- ZnF2(110), reaction Zn* + 2 F* + 2 H2(g) → Zn vacancy + ZnH2(g) + 2 HF(g) at a top Zn atom (originally bonded to 5 F), 1.65 nm² cell: r²SCAN+rVV10 (remark: this method missed its lab check on which materials etch) energy of the overall reaction per atom removed 5.07 eV
- dissociative (e,2e) reaction of gas-phase C₄F₁₀ leading to neutral CF₃CFCF₂CF₃ and the F⁺ ion, parent molecule: decafluorobutane: B2GP-PLYP-D3(BJ)//ωB97X-D3(BJ) (remark: this method's mean absolute error is over its lab check's limit) thermodynamic energy threshold E_thr at 0 K 22.16 eV